Simulation summary

We ran DFT-LDA on Ti3NbCN2 (space group Imm2, no. 44) and found that its DOS within ~0.2 eV of EF is 0.578 states/eV per atom.

When TaMoIr2Co4 (space group Amm2, no. 38) is calculated with HSE06 hybrid DFT (remark: doubtful: the cell isn't fully relaxed), the DOS within ~0.2 eV of EF is 0.297 states/eV per atom, the spin polarization near EF is 21.90 % and the largest single-site spin moment (m_max) is 2.228 μB.

When IrPtNi3Al5 (space group P4mm, no. 99) is calculated with BLYP, the DOS within ~0.2 eV of EF is 0.330 states/eV per atom.

When SnCd3Se4 (space group I4/mmm, no. 139) is calculated with DFT-LDA, the DOS within ~0.2 eV of EF is 0.168 states/eV per atom.

When Sn2BAs (space group Cmcm) is calculated with DFT (PBEsol), the DOS within ~0.2 eV of EF is 0.436 states/eV per atom.

When DyAgCu4 (space group F-43m, no. 216) ((111) in-plane biaxial strain of +1%) is calculated with HSE06 hybrid DFT (remark: doubtful: the cells may be in different spin or electronic states, so their differences needn't come from the stated change), the DOS within ~0.2 eV of EF is 0.395 states/eV per atom, the spin polarization near EF is -24.12 % and the largest single-site spin moment (m_max) is 5.105 μB.

We ran r2SCAN meta-GGA on Li2CuIn (space group F-43m, no. 216) (fixed Li2AgIn cell) and found that its DOS within ~0.2 eV of EF is 0.336 states/eV per atom and its mean Fermi speed is 9.879 10⁵ m/s.

When SrPtGa2Si (space group I4mm, no. 107) is calculated with SCAN, the DOS within ~0.2 eV of EF is 0.372 states/eV per atom.